{"compound": "CsAgO", "space_group": "I4/mmm", "system": "neutral Cs vacancy defect, 36-atom supercell", "method": "GGA-PBEsol", "total spin magnetic moment of the cell [Bohr magnetons]": 0.992, "largest local magnetic moment (spin contribution) [Bohr magnetons]": 0.102}
{"compound": "Pd₅Cu₅B₂", "space_group": "F-43m", "system": "neutral Cu vacancy defect (14-fold site), 24-site supercell, all Δμ = 0 relative to the elemental phases", "method": "GGA-PBEsol", "E_form [eV]": 1.27}
{"compound": "CoPt₅Ni₄", "space_group": "P4/mmm", "system": "(110) surface plane, d_slab = 7.6 Å", "method": "AM05", "magnetization M [μ_B/atom]": 0.63}
{"compound": "Sc4InAl2N7", "space_group": "Cm", "system": "neutral Sc vacancy (site 4 of 4), 42-atom cell", "method": "DFT-LDA", "remark": "doubtful: the moment doesn't fit the electron count, so bands are partly filled on this k-mesh", "total spin magnetic moment of the cell [Bohr magnetons]": 0.593, "largest local magnetic moment (spin contribution) [Bohr magnetons]": 0.147}
{"compound": "BaIrAl₄", "space_group": "Pmma", "method": "r²SCAN", "ΔE_f [eV/atom]": -0.60}
{"compound": "ScAgTe₂", "space_group": "P-42₁m", "system": "(001) surface plane, d_slab = 13.7 Å", "method": "HSE", "computed direct gap E_g,dir [eV]": 1.532}
{"compound": "YPt₂Pd₃", "space_group": "C2/m", "system": "Ir on the Pt site (next to 6 Pd and 6 Pt), 1 of 12 replaced", "method": "r²SCAN", "lattice parameter along the a axis [angstrom]": 9.796, "lattice parameter b [angstrom]": 5.654, "length of lattice vector c [angstrom]": 7.818, "doped-site bond distance d_avg, averaged over the 12 nearest neighbours [angstrom]": 2.822, "ΔV/V (per-atom volumes) [%]": -0.284}
{"compound": "Pt₂NiSi₄", "space_group": "R-3m", "system": "(10-11) surface plane, d_slab = 9.7 Å", "method": "GGA-PBEsol", "surface formation energy [J/m²]": 1.25}
{"compound": "rubidium calcium chloride (RbCaCl₃)", "space_group": "R3c", "method": "HSE", "lattice parameter along the a axis [angstrom]": 7.632, "length of lattice vector c [angstrom]": 18.38, "density [g/cm3]": 2.492, "average nearest-neighbour interatomic distance [angstrom]": 2.847, "closest atom–atom distance [angstrom]": 2.726}
{"compound": "ScInGaN3", "space_group": "C2/m", "system": "Al substituting for Ga (site 1 of 2), 1 in 4", "method": "PET-MAD-S 1.6 (machine-learned potential)", "substitutional energy [eV]": -2.17}
{"compound": "Ag₂Cu₂O₃", "space_group": "Fddd", "system": "P on the O site (next to 4 Cu), 1 of 12 replaced", "method": "SevenNet-l3i5 (machine-learned potential)", "substitutional energy [eV]": 2.14}
{"compound": "HgZn₂Te₃", "space_group": "Cm", "system": "Bi on the Te site (site 1 of 6), 1 of 18 replaced", "method": "HSE", "remark": "doubtful: it includes the strain energy of another functional's geometry", "substitutional energy [eV]": 1.89}
{"compound": "Ag3GeTe4", "space_group": "Pmn21", "method": "PET-OMAD-S (machine-learned potential)", "volume per atom [Å^3/atom]": 30.2}
{"compound": "La₂AuCu₄Si₃", "space_group": "C222", "system": "In on the Si site (4-fold site), 1 of 9 replaced", "method": "HSE", "near-Fermi-level density of states (DOS, window half-width ≈ 0.4 eV) [states/eV per atom]": 0.343}
{"compound": "CrRh₃", "system": "(100)-oriented film, ≈8 Å thick, Cr → V substitution at the outermost Cr sites", "method": "GGA-PBEsol", "average nearest-neighbour interatomic distance [angstrom]": 2.520, "thickness between the outermost atoms [angstrom]": 5.560, "minimum distance d_min from a substitution site to any atom in the rest of the slab [angstrom]": 2.510}
{"compound": "Pd₈AgTe₂", "space_group": "C2/m", "system": "(100) surface plane, d_slab = 13.8 Å", "method": "HSE", "work function Φ [eV]": 4.81}
{"compound": "cubic scandium mononitride", "system": "neutral Sc vacancy defect, 32-atom supercell", "method": "GGA-PBEsol", "average outward movement of the atoms coordinating the defect site [angstrom]": 0.124, "largest host-atom relaxation distance [angstrom]": 0.124}
{"compound": "BaYCuSe₃", "space_group": "P2₁/m", "system": "(010) surface plane, d_slab = 4.1 Å", "method": "HSE", "electron affinity (EA) [eV]": 2.61}
{"compound": "Sr₆Sb₃O₂", "space_group": "I4/mmm", "system": "(101) surface plane, d_slab = 9.7 Å", "method": "HSE", "work function Φ [eV]": 3.28}
{"compound": "CaRhSi", "space_group": "P4/nmm", "system": "(100) surface plane, d_slab = 6.1 Å", "method": "DFT-LDA", "remark": "doubtful", "near-Fermi-level density of states (DOS, window half-width ≈ 0.2 eV) [states/eV per atom]": 0.678}
{"compound": "magnesium orthogermanate (Mg₂GeO₄)", "space_group": "Pbam", "system": "neutral Mg vacancy defect, 28-atom supercell", "lab value": "Mg2GeO4 (spinel, Fd-3m): optical gap 5.1 eV (film, spectroscopic ellipsometry)", "method": "M05", "computed maximum bandgap in the neighbourhood of the Fermi energy [eV]": 3.130, "computed energy gap between occupied and unoccupied states [eV]": 2.679, "total spin magnetic moment of the cell [Bohr magnetons]": 2, "largest local magnetic moment (spin contribution) [Bohr magnetons]": 0.651}
{"compound": "Ti₂Pt₂S₃Se₅", "space_group": "Pm", "method": "rVV10", "near-Fermi-level density of states (DOS, window half-width ≈ 0.4 eV) [states/eV per atom]": 0.309}
{"compound": "Ag₇Cu₂", "space_group": "R-3", "system": "(0001) surface plane, d_slab = 13.6 Å", "method": "vdW-DF2", "near-Fermi-level density of states (DOS, window half-width ≈ 0.2 eV) [states/eV per atom]": 0.293}
{"compound": "Co3PtPd2", "system": "(100) film, about 11 Å thick (on the ordered crystal's own axes), with Cu for the outermost Pd", "method": "HISS", "magnetization M [μ_B/atom]": 1.18}
{"compound": "TaWMoP₃", "space_group": "R3", "system": "neutral W vacancy defect, 24-site supercell, all Δμ = 0 relative to the elemental phases", "method": "DFT-LDA", "remark": "doubtful: it includes the strain energy of another functional's geometry", "E_form [eV]": 2.09}
{"compound": "Hf₂Co₃Ge", "space_group": "P6₃/mmc", "system": "(10-10) surface plane, d_slab = 12.9 Å", "method": "optPBE-vdW", "near-Fermi-level density of states (DOS, window half-width ≈ 0.2 eV) [states/eV per atom]": 0.924}
{"compound": "D019 Fe₃Ge", "space_group": "P6₃/mmc", "system": "(10-11) surface plane, d_slab = 9.0 Å", "method": "optPBE-vdW", "work function Φ [eV]": 4.49}
{"compound": "SrNbNO2", "space_group": "I4cm", "system": "(100) surface, 5.5 Å film", "method": "vdW-DF2", "electron affinity (EA) [eV]": 1.85}
{"compound": "Ti₂TaMn₃", "space_group": "P4/mmm", "method": "AM05", "computed bandgap [eV]": 0.00}
{"compound": "Pt₃Cu₂", "space_group": "P-3m1", "method": "r2SCAN+SOC", "near-Fermi-level density of states (DOS, window half-width ≈ 0.2 eV) [states/eV per atom]": 0.717}
{"compound": "Mg₃WN₄", "space_group": "Pmn2₁", "system": "vanadium on the W site, 1 of 4 replaced", "method": "GGA-PBEsol", "total spin magnetic moment of the cell [Bohr magnetons]": 1, "largest local magnetic moment (spin contribution) [Bohr magnetons]": 0.163}
{"compound": "SrZn2Al2", "space_group": "I4/mmm", "method": "PET-OMAD-S (machine-learned potential)", "incompressibility [GPa]": 59}